DFT results

crystal, space group, theory, result
LaRh2PtB, P4/mmm, r2SCAN, intrinsic resistivity at 300 K 19.6 μΩ cm
ordered CaTe0.6S0.2Se0.2, Cm, PBEsol, hole effective mass (harmonic mean over directions) 0.339 m_e; GH 29.40 GPa; modulus of elasticity (Hill average) 72.52 GPa; Poisson's ratio from the Hill-averaged bulk and shear moduli 0.233; longitudinal sound speed in the polycrystalline material 4.539 km s⁻¹
B4PAs2Sb, Pmm2, PET-OMat-S (machine-learned potential), lowest zone-centre optic mode frequency (negative when imaginary) 120.3 1/cm; isotropic average of the lattice thermal conductivity tensor at 300 K 180.7 W m-1 K-1; average κL at 300 K (isotopically pure) 208.2 W m-1 K-1
ordered Mg0.5Zn0.5CuGa, P-3m1, r2SCAN, average DOS within approximately ±0.2 eV of the Fermi level 0.253 states/eV per atom; intraband plasma frequency ωp (isotropic average) 7.958 eV; intraband plasma frequency ωp (E ∥ ab) 7.815 eV; intraband plasma energy for polarisation parallel to the c axis 8.237 eV; mean ρ0 × λ over crystal directions 9.424 10⁻¹⁶ Ω m²; ρλ figure of merit for basal-plane transport 9.714 10⁻¹⁶ Ω m²